| Compound | Case | Theory | Remark | Result |
|---|---|---|---|---|
| clean (110) surface of NiAl | reaction HfCp(NMe2)3 → Hf(NMe2)3* + C5H5* (HfCp(NMe2)3 = (cyclopentadienyl)tris(dimethylamido)hafnium), lateral cell area: 0.92 nm² | RPBE//r2SCAN+rVV10 | r2SCAN+rVV10 missed its lab check on barriers; a lower path may exist; crowded by its periodic images | activation energy E_a referenced to the adsorbed state 1.59 eV; transition-state level, with the zero of energy at the separated reactants 2.97 eV |
| hydroxylated monoclinic HfO2(-111), with 2.3 terminal OH and 2.3 bridging OH per nm² | inhibitor layer of butanethiol (bound by BuSH + OH* → C4H9S* + H2O), 1.31 nm² cell | HSE06-D3(BJ)//r2SCAN+rVV10 | r2SCAN+rVV10 missed its lab check on layers' densities and losses; the full layer is unfavourable at 200 °C and 100 Pa | saturation uptake per unit area, until sites run out or further molecules gain over 0.7 eV less than the first 3.8 molecules per nm² |
| a-SiO2 (4.1 OH nm⁻²) bearing O-Ru(cymene)(chd·H)* from O-H* + Ru(cymene)(chd) → O-Ru(cymene)(chd·H)* | H2 adsorbed, lateral cell area: 1.45 nm² | HSE06-D3(BJ)//r2SCAN+rVV10 | not checked against measurements; one patch of a glass that a learned potential made; the precursor's own reaction is doubtful; the slab has a lower form | energy change on adsorption of the intact molecule (negative if bound) -0.16 eV |
| NH-terminated TiN(111) (a full NH monolayer on the sites of the next N layer) | reaction N-H* + MoOCl4 → N-MoCl4(OH)*, lateral cell area: 0.93 nm² | RPBE//r2SCAN+rVV10 | r2SCAN+rVV10 missed its lab check on barriers | transition-state level, with the zero of energy at the separated reactants 0.30 eV |
| clean (110) surface of copper | reaction [C4H9S]* + HfCl4 → Cl* + [C4H9S]HfCl3 at a full inhibitor layer of butanethiol (bound by BuSH → C4H9S* + ½ H2; 5.6 per nm²), lateral cell area: 1.08 nm² | r2SCAN+rVV10 | not checked against measurements; from a constrained structure, not a true saddle; the top may be a constrained point on the way into the layer | transition-state level, with the zero of energy at the separated reactants 1.09 eV |
| bare W(110) | reaction WCl5 → WCl4* + Cl* at a full inhibitor layer of butanethiol (bound by BuSH → C4H9S* + ½ H2; 6.1 per nm²), 1.48 nm² cell, gas at 10 Pa | transition-state theory on rev-vdW-DF2//r2SCAN+rVV10 | not checked against measurements; from a constrained structure, not a true saddle; the adsorbed precursor is ionized, so this holds only at about one per cell; the inhibitors move aside, over an unknown barrier; the top may be a constrained point on the way into the layer; with estimated vibrations | log10 of the rate constant from the adsorbed state in s⁻¹ at 400 °C -14.6 |
| amorphous Al2O3 surface with 7.2 F atoms per nm² | bis(cyclopentadienyl)ruthenium adsorbed, lateral cell area: 1.11 nm² | HSE06-D3(BJ)//r2SCAN+rVV10 | not checked against measurements; one patch of a glass that a learned potential made; the slab has a lower form | energy change on adsorption of the intact molecule (negative if bound) -1.09 eV |
| clean (0001) surface of ruthenium | reaction Ru(EtCp)2 → C14H17Ru* + H* (by C-H scission; Ru(EtCp)2 = bis(ethylcyclopentadienyl)ruthenium) at a full inhibitor layer of imidazole (bound by imidazole → C3H3N2* + ½ H2; 4.4 per nm²), lateral cell area: 1.57 nm² | r2SCAN+rVV10 | the inhibitors move aside, over an unknown barrier | transition-state C–H distance (reacting atoms) 1.50 angstrom; transition-state H–Ru distance (reacting atoms) 1.66 angstrom; transition-state C–Ru distance (reacting atoms) 2.42 angstrom |
| native oxide of Co metal (wurtzite CoO(0001) model, 5.7 bridging OH groups per nm²) | reaction C4H9O3P* + H* + H2O → BuPO3H2 + OH* at a full inhibitor layer of butylphosphonic acid (bound by BuPO3H2 → PC4H10O3* + H*; 2.8 per nm²), 1.40 nm² surface unit cell, gas-phase pressure of 10 Pa | transition-state theory on optB88-vdW//r2SCAN+rVV10 | r2SCAN+rVV10 missed its lab check on layers' densities and losses; a higher saddle may lie on the way; an unconfirmed saddle; includes a rearrangement of the surface; other bonds change too; the loss may only thin the layer; this method nearly closes the oxide's gap; with estimated vibrations | log10 of the net turnover frequency in s⁻¹ at 150 °C, neglecting competing reactions -11.5; log10 of the net turnover frequency in s⁻¹ at 250 °C, neglecting competing reactions -7.6; log10 of the net turnover frequency in s⁻¹ at 350 °C, neglecting competing reactions -4.9; log10 of the net turnover frequency in s⁻¹ at 450 °C, neglecting competing reactions -3.1 |
| amorphous Si3N4 with 4.3 NH2 and 4.3 NH per nm² | reaction [C7H5O2]* + MoO2Cl2 → Cl* + [C7H5O2]MoO2Cl at a full inhibitor layer of benzoic acid (bound by PhCOOH + NH2* → C7H5O2* + NH3; 4.3 per nm²), less one molecule per cell,, 1.16 nm² cell | r2SCAN+rVV10 | not checked against measurements; an unconfirmed saddle; its edge-sharing tetrahedra may be unusually reactive; one patch of a glass that a learned potential made; the slab has a lower form | transition-state level, with the zero of energy at the separated reactants 1.34 eV; activation energy E_a referenced to the adsorbed state 1.97 eV |
| clean (111) surface of iridium | reaction HfCp(NMe2)3 → Hf(NMe2)3* + C5H5* (HfCp(NMe2)3 = (cyclopentadienyl)tris(dimethylamido)hafnium), 1.02 nm² surface unit cell, gas-phase pressure of 10 Pa | transition-state theory on rev-vdW-DF2//r2SCAN+rVV10 | this method missed its lab check on sticking probabilities; crowded by its periodic images; the adsorbed molecule has a nearly broken bond; with estimated vibrations | log10 of the rate constant from the adsorbed state in s⁻¹ at 250 °C -3.1 |
| clean (110) surface of molybdenum | reaction C8H18O3P* + H2 → OctPO3H2 + H* at a full inhibitor layer of octylphosphonic acid (bound by OctPO3H2 → PC8H18O3* + ½ H2; 5.9 per nm²), 1.54 nm² surface unit cell, gas-phase pressure of 10 Pa | transition-state theory on optB88-vdW//r2SCAN+rVV10 | r2SCAN+rVV10 missed its lab check on layers' densities and losses; other bonds change too; the loss may only thin the layer | log10 of the net turnover frequency in s⁻¹ at 150 °C, neglecting competing reactions -13.1; log10 of the net turnover frequency in s⁻¹ at 250 °C, neglecting competing reactions -10.1; log10 of the net turnover frequency in s⁻¹ at 350 °C, neglecting competing reactions -8.0; log10 of the net turnover frequency in s⁻¹ at 450 °C, neglecting competing reactions -6.5 |
| bare TaN(100) (cubic, distorted) | reaction Hacac → acac* + H* (by O-H scission, with the H going to the surface's N; Hacac = acetylacetone (enol)), lateral cell area: 1.54 nm² | r2SCAN+rVV10 | a structure isn't fully relaxed; its electronic state is in doubt; the ideal slab's distortion is peculiar to this cell | length of the H-N bond created by the reaction, measured in the product 1.03 angstrom |
| amorphous MoO3 with 4.1 OH per nm² (a model of molybdenum's native oxide) | reaction C2H3O2* + H2 → AcOH + H* at a full inhibitor layer of acetic acid (bound by AcOH + OH* → C2H3O2* + H2O; 4.1 per nm²), 1.46 nm² cell, gas at 10 Pa | transition-state theory on HSE06-D3(BJ)//r2SCAN+rVV10 | r2SCAN+rVV10 missed its lab check on layers' densities and losses; an upper limit; from a constrained structure, not a true saddle; one patch of a glass that a learned potential made; the reference surface relaxed to a lower form; with estimated vibrations | Arrhenius activation energy of the reaction from the adsorbed state at 250 °C 1.05 eV; log10 of the rate constant from the adsorbed state in s⁻¹ at 250 °C 1.6; log10 γ (γ = reaction probability per collision) at 250 °C -11.2 |
| amorphous WO3 with 4.1 OH per nm² (a model of tungsten's native oxide), carrying the product of O-H* + Mo(cht)(CO)3 → O-Mo(CO)3(cht·H)* | reaction Mo(CO)3(cht·H)* + H2 → Mo(CO)2(cht·H)(H2)* + CO, lateral cell area: 1.46 nm² | HSE06-D3(BJ)//r2SCAN+rVV10 | not checked against measurements; one patch of a glass that a learned potential made; the precursor's own reaction is doubtful | activation energy E_a referenced to the adsorbed state 1.39 eV; transition-state level, with the zero of energy at the separated reactants 1.27 eV; reaction energy including product desorption, relative to the separated reactants 0.74 eV |
| Si0.5Ge0.5(100) with OH on the Si end and H on the Ge end of each dimer, placed on alternate sides of the row | bis(ethylcyclopentadienyl)ruthenium adsorbed, 1.22 nm² surface unit cell, gas-phase pressure of 10 Pa | transition-state theory on ωB97M-V//r2SCAN+rVV10 | not checked against measurements; one random arrangement of the alloy | log10 θ_mol,eq (fractional, non-reactive) at 250 °C -4.3 |
| clean (110) surface of tantalum | bis(ethylcyclopentadienyl)ruthenium adsorbed on a full inhibitor layer of aniline (bound by aniline → C6H6N* + ½ H2; 2.4 per nm²), less one molecule per cell,, 1.23 nm² surface unit cell, gas-phase pressure of 10 Pa | transition-state theory on r2SCAN+rVV10 | not checked against measurements; with estimated vibrations | log10 θ_mol,eq (fractional, non-reactive) at 250 °C 0.0 |